With RPBE//rev-vdW-DF2, we obtain for the reaction Ru(PhEt)(chd)* → Ru(PhEt)* + chd* on Ru(10-11) (PhEt: ethylbenzene, chd: 1,3-cyclohexadiene) (remark: only an estimate, as no saddle converged) an energy of the transition state relative to the gas-phase reactant of 3.17 eV.
Calculations on HI* → H* + I* on N(CH₃)₂-precovered Mo(110) (4.5 N(CH₃)₂/nm²) (surface cell area 1.12 nm²) with r2SCAN+rVV10//rev-vdW-DF2 (remark: the same calculation in rev-vdW-DF2 missed its lab check on clean surfaces' barriers; the layer rearranges into a higher form than its reference, and a lower one may exist; any barrier to entering the layer is left out; the saddle is mainly another motion than the bond's breaking) yield an energy of the transition state relative to the gas-phase reactant of -0.23 eV.